{"compound": "rocksalt hafnium nitride", "space_group": "Fm3̄m", "method": "r2SCAN+rVV10", "mean surface energy of the equilibrium shape [J/m²]": 2.13, "share of the equilibrium shape on its main form of face [%]": 61, "flatness of the equilibrium shape": 1, "elongation of the equilibrium shape": 1, "sphericity of the equilibrium shape": 0.89, "formation energy of a 5 nm particle [eV per atom]": -1.763}
{"compound": "Li₄Au", "space_group": "I4/m", "method": "r2SCAN+rVV10", "mean surface energy of the equilibrium shape [J/m²]": 0.64, "share of the equilibrium shape on its main form of face [%]": 36, "flatness of the equilibrium shape": 1, "elongation of the equilibrium shape": 1.03, "sphericity of the equilibrium shape": 0.96, "formation energy of a 5 nm particle [eV per atom]": -0.204}
{"compound": "CsLuHf₂O₆", "space_group": "P3̄1m", "method": "DFT-r2SCAN", "mean surface energy of the equilibrium shape [J/m²]": 0.46, "share of the equilibrium shape on its main form of face [%]": 54, "flatness of the equilibrium shape": 3.3, "elongation of the equilibrium shape": 1, "sphericity of the equilibrium shape": 0.71, "formation energy of a 5 nm particle [eV per atom]": -3.313}
{"compound": "ε-bismuth(III) oxide", "method": "DFT-r2SCAN", "mean surface energy of the equilibrium shape [J/m²]": 0.28, "share of the equilibrium shape on its main form of face [%]": 72, "flatness of the equilibrium shape": 2.27, "elongation of the equilibrium shape": 1.55, "sphericity of the equilibrium shape": 0.72, "formation energy of a 5 nm particle [eV per atom]": -1.227}